First-principles data

Within DFT (PBE), the In3P2As(1 0 0) surface (No. 119) (t_film = 4.3 Å) is found to have a calculated band gap of 1.63 eV.
the Si2CGe(1 1 0) surface (No. 26) (t_film = 15.1 Å) was studied in DFT (r2SCAN), where its electron affinity equals 4.30 eV.
Within DFT (PBEsol), Ag substituting for Pt (next to 8 Fe, 2 Ni and 2 Pt) in Fe4CoPt2Ni (Cm) (25% Ag) is found to have a lattice constant a of 8.138 Å, a lattice constant b of 3.693 Å, a lattice constant c of 7.267 Å, a mean distance from the doped site to its 12 nearest neighbours of 2.640 Å and a change in volume per atom of 0.463 %.
The (110) surface of diaspore (HAlO2) (Pnma) (5.5 Å film) was studied in hybrid DFT (HSE06) (remark: doubtful: the cells may differ in a second way, such as a distortion that only some of them made, so their differences needn't come from the stated change), where its calculated band gap equals 5.09 eV.
Within PET-OMAD-S (machine-learned potential), TaTiSiGe (No. 25) is found to have a shear modulus (Hill average) of 73.06 GPa and a Young's modulus (Hill average) of 189.8 GPa.
the PtSeTe(11-20) surface (No. 156) (t_film = 7.8 Å) was studied in DFT (PBE), where its density of states within about 0.2 eV of the Fermi level equals 0.669 states/eV per atom.
A neutral sulfur-site vacancy in tungstenite (tungsten(IV) sulfide) (No. 194) (24-atom supercell at +2% equibiaxial strain parallel to (0001), W-rich growth conditions) was studied in PBE+D3(BJ), where its formation energy equals 2.33 eV.
Within RPBE, a neutral silicon-site vacancy (site 4 of 8) in ordered Ge0.2Si0.8 (No. 160) (supercell size: 40 atoms, chemical potential limit: Ge-rich) (remark: doubtful: it includes the strain energy of another functional's geometry) is found to have a formation energy of 3.01 eV.
Within PBE+D3(BJ), a 2D sheet of Bi3SbTe6 (No. 6) (2-layer) is found to have a cleavage energy of 0.45 J/m2.
A neutral boron-site vacancy in MoB4 (molybdenum tetraboride) (No. 71) (supercell size: 25 atoms, chemical potential limit: B-rich) was studied in PET-MAD-S 1.6 (machine-learned potential), where its formation energy equals 2.26 eV.
Within DFT (PBE), neutral interstitial copper in LaCuOSe (lanthanum copper oxyselenide) (No. 129) (relative to the pure elements, supercell of 32 atoms) is found to have a formation energy of 2.62 eV.
the t-zirconium(IV) oxide(1 0 0) surface (t_film = 21.7 Å) was studied in HSE06@PBE, where its calculated smallest direct gap equals 5.544 eV. Experiment gives ZrO2 (tetragonal, P42/nmc) a smallest direct gap of 5.87 eV (film, nanostructure, 5 nm layers in Al2O3 nanolaminate, Al2O3 absorption subtracted, optical transmission and reflection).
Within SCAN, a neutral silicon-site vacancy in α-cristobalite silicon(IV) oxide (No. 92) (24-atom host supercell) is found to have a net spin moment of the cell of 4 μB and a largest spin moment on one atom of 0.817 μB.
P substituting for S (site 1 of 3) in Pt4S3Se5 (P3m1) (1 in 9) was studied in vdW-DF-C09 (remark: doubtful: it includes the strain energy of another functional's geometry), where its substitution energy equals 0.23 eV.
P substituting for S in LiGaS2 (P-3m1) (1 in 18) was studied in PBE+D3(BJ) (remark: doubtful: the moment doesn't fit the electron count, so bands are partly filled on this k-mesh), where its net spin moment of the cell equals 0.744 μB and its largest spin moment on one atom equals 0.108 μB.
The (11-20) surface of Mg2SSe (P3m1) (10.4 Å film) was studied in revTPSS, where its electron affinity equals 3.08 eV.